Calculated properties

With DFT (r2SCAN), we obtain for Ca₂Al₂O₅ in Fmmm, #69 an n-type DOS effective mass of 0.48 m_e, an electron effective density of states (Nc) at room temperature of 8.4e+18 cm^-3, an energy difference between the first and second conduction bands of 1.92 eV, a hole effective mass of 1.3 m_e, a hole density-of-states effective mass of 2.9 m_e and a valence band effective density of states N_v at room temperature of 1.3e+20 cm^-3.